- HfZr3S4Se4 [P3m1], neutral vacant S site (VS) (next to 1 Hf and 2 Zr), 36-atom cell, from the pure elements: HSE06+D3(BJ) (remark: doubtful: it includes the strain energy of another functional's geometry) formation energy 4.42 eV
- Ti-Ir-In compound Ti3Ir4In [P4/mmm], neutral vacant In site (VIn), 32-atom cell, from the pure elements: r2SCAN meta-GGA formation energy 1.79 eV
- In4Ga2P3As3 [Pm], neutral Ga antisite on the In site (GaIn) (site 1 of 4), 24-atom cell, from the pure elements: BLYP (remark: doubtful: it includes the strain energy of another functional's geometry) formation energy -0.64 eV
- Zr4InC2S [P-6m2], neutral Zr antisite on the In site (ZrIn), 32-atom cell, from the pure elements: HSE06 hybrid DFT (remark: doubtful: it includes the strain energy of another functional's geometry) formation energy 1.91 eV